DFT results

orthorhombic niobium vanadium nitride (NbVN₂) [Pmma, No. 51], neutral antisite Nb on the vanadium sublattice (Nb_V), 32-atom supercell; DFT (PBEsol); N(E) within ~0.4 eV of E_F: 0.343 states/eV per atom
trigonal Mg₃Se₅TeZn₃ [P31m, No. 157]; DFT (PBEsol); hole effective mass (harmonic mean over directions): 0.313 m₀; G_VRH: 18.13 GPa; Young's modulus (Voigt–Reuss–Hill average): 48.81 GPa; frequency of the highest optical mode at Γ in the computed cell: 294.9 1/cm; E_mix (ref. MgZnTe₂ and MgZnSe₂, both P3m1): -11.51 meV/atom; Poisson's ratio (Voigt–Reuss–Hill average): 0.346
tetragonal hafnium titanium oxide (HfTiO₄) [P-42₁m, No. 113], (100) surface, slab thickness = 9.3 Å; DFT-LDA; electron affinity χ: 4.84 eV
HfTa2C3 [Immm]; PET-MAD-S 1.6 (machine-learned potential); lowest optical phonon frequency at Γ (imaginary shown as negative): 98.13 1/cm
Hf2TiSnS4Se4 [Cm]; DFT-LDA; average volume per atom: 22.0 Å3/atom
Pd5Ni [P-3m1], (10-10) surface, 7.2 Å film; DFT (PBE); magnetic moment per atom: 0.40 μB per atom
monoclinic magnesium zinc oxide (Mg₃Zn₅O₈) [Pm, No. 6]; DFT-LDA; unit cell dimension a: 5.556 Å; lattice constant b: 3.216 Å; cell parameter along the c axis: 10.20 Å; β (conventional cell): 90.00 °
Hf4TiC5 [R-3m], B substituting for C (site 3 of 3), 5% B; DFT-LDA; N(E) within ~0.4 eV of E_F: 0.175 states/eV per atom